* PdAuSn6 (R-3): optPBE-vdW calculated electronic band gap 0.00 eV
* W8Re (I4/mmm): GFN1-xTB (tight binding) bulk elastic modulus 260 GPa
* NaSr2Pb2B3N6 (Fmmm): rev-vdW-DF2 formation energy from the elements -0.73 eV/atom
* HfTi2Cr2N5 (R-3m): HSE (remark: not the ground state) cell volume per atom 9.6 Å³/atom
* Li2BaSnO4 (I-42m): HSE calculated electronic band gap 4.42 eV
* Ti3NbCoAl5 (P4mm), -3% [001] uniaxial strain: r²SCAN cell length a 2.839 Å, lattice constant c 18.64 Å, ρ 4.758 g/cm3, mean distance to the closest neighbouring atom 2.699 Å, shortest Co–neighbor distance in the first coordination shell 2.436 Å, first-shell Co bond distance (max.) 2.439 Å
* CuCo3Ni2 (Amm2): PET-OMat-S (machine-learned potential) Hill shear modulus 79.38 GPa, polycrystalline Young's modulus (Hill) 209.1 GPa, Poisson's ratio (Voigt–Reuss–Hill average) 0.317, longitudinal wave velocity of the polycrystalline aggregate 5.728 km s⁻¹, transverse elastic wave velocity in the polycrystal 2.966 km s⁻¹, θD from elastic constants 444.9 K
* GdCoPbSi2 (Aem2), external pressure of 5 GPa: r²SCAN DOS within ~0.2 eV of EF 0.370 states/eV per atom, spin polarization near the Fermi level -0.20 %, maximum site-projected spin moment 6.789 Bohr magnetons
* Ga5P2AsSb2 (Imm2): r²SCAN mh* (harmonic average over directions) 0.117 m_e, Hill shear modulus 44.74 GPa, polycrystalline Young's modulus (Hill) 110.2 GPa, Poisson's ratio (Voigt–Reuss–Hill average) 0.231, HV (empirical estimate) 6.756 GPa
* Cr3Ge (Fm-3m), biaxially strained by +1% in the (111) plane, cell otherwise fixed: HSE magnetization M 0.50 μ_B/atom
* C5H6N2O4 (P-1), at 3 GPa: PBEsol+D3(BJ) (remark: doubtful) mh* (harmonic average over directions) 9.144 m_e
* CsGa6 (Pm-3m): r²SCAN DOS within ~0.2 eV of EF 0.392 states/eV per atom
* Ti2Zr2O (P4/mmm), biaxially strained by -0.8% in the (110) plane: LAK cell volume per atom 17.2 Å³/atom
* Cd6S5Se (C222): HSE calculated Eg^dir 1.975 eV
* SrMg3PbN4 (Cm), uniaxial [001] strain of +3%, laterally clamped: r²SCAN mean distance to the closest neighbouring atom 2.168 Å, shortest N–neighbor distance in the first coordination shell 2.055 Å, first-shell N bond distance (max.) 2.427 Å
* ordered Mg0.5Zn0.5S (P3m1): MACE-MPA-0+D3(BJ) (machine-learned potential) formation energy from the elements -1.18 eV/atom
* full-Heusler YPd2Bi: DFT-LDA DOS within ~0.4 eV of EF 0.340 states/eV per atom
* Li3BiO4 (I-43m): SevenNet-0 (machine-learned potential) Hill shear modulus 35.82 GPa, polycrystalline Young's modulus (Hill) 93.09 GPa, elastic tensor component C11 103.1 GPa, elastic tensor component C12 64.61 GPa, elastic tensor component C44 54.26 GPa, Poisson's ratio (Voigt–Reuss–Hill average) 0.300
* K2ZrCl4Br2 (I4/m): r²SCAN bulk elastic modulus 13 GPa
* SPF3 (Pnma): r2SCAN+D3(BJ) ρ 2.198 g/cm3, mean distance to the closest neighbouring atom 1.652 Å, cell length a 8.172 Å, lattice parameter b 7.504 Å, lattice constant c 5.914 Å, P-site bond distance averaged over the first neighbor shell 1.814 Å
* Sc4ZrS (C2/c), external pressure of 0.5 GPa: DFT-LDA calculated electronic band gap 0.00 eV
* Sr2MgS3 (P-3m1): MS2 cell volume per atom 23.9 Å³/atom
* BaPbScTiO6 (F-43m): GGA-PBEsol cell volume per atom 13.1 Å³/atom
* NbMoSnC (P-3m1): PET-OMAD-S (machine-learned potential) Hill shear modulus 66.29 GPa, polycrystalline Young's modulus (Hill) 175.6 GPa, elastic tensor component C11 241.6 GPa, elastic tensor component C12 117.1 GPa, elastic tensor component C13 137.5 GPa, elastic tensor component C33 232.2 GPa
* Ti3S2Te4 (P3m1): r2SCAN+D3(BJ) calculated electronic band gap 0.00 eV
* ZrNbSnS6 (P-31c): HSE06+D3(BJ) calculated electronic band gap 0.00 eV
* LaNiSn2 (Cmcm), biaxially strained by +1.6% in the (001) plane, cell otherwise fixed: r²SCAN DOS within ~0.2 eV of EF 0.453 states/eV per atom, strain energy 6.524 meV atom⁻¹, avg. in-plane stress (+ = tension) 2.744 GPa
* OsPt6Ni (P4/mmm): HSE (remark: doubtful: it includes the strain energy of another functional's geometry) formation energy from the elements -0.05 eV/atom
* ordered In0.4Ga0.6As0.4Sb0.6 (R3m), in the In2Ga3P2Sb3 lattice: GAM DOS within ~0.2 eV of EF 0.034 states/eV per atom
* KRuO3 (Pm-3m): PET-OMat-S (machine-learned potential) longitudinal wave velocity of the polycrystalline aggregate 7.269 km s⁻¹, transverse elastic wave velocity in the polycrystal 4.089 km s⁻¹, θD from elastic constants 591.9 K
* Li2HgSiSe3Te (Cc): HSE calculated electronic band gap 1.88 eV
* ReRu2Sb (Fm-3m), in the MnRu2Sb lattice: HSE calculated electronic band gap 0.00 eV